Computed values

We ran r²SCAN on the (10-10) surface of hexagonal MgSc<sub>2</sub>N (space group P6<sub>3</sub>/mmc) (thickness t = 13.9 Å) and found that its computed bandgap is 0.0 eV.
When monoclinic SnO<sub>2</sub> (space group C2/m) is calculated with GW (G₀W₀@r²SCAN), the computed bandgap is 3.3 eV. In experiments on SnO2 (rutile, P42/mnm), the band gap is 3.59 eV.
When trigonal Pb<sub>3</sub>Se<sub>2</sub>Te (space group P-3m1) is calculated with vdW-DF2, the computed bandgap is 0.6 eV.
When rhombohedral KScSe<sub>2</sub> (space group R-3m) is calculated with r²SCAN, the computed bandgap is 1.8 eV.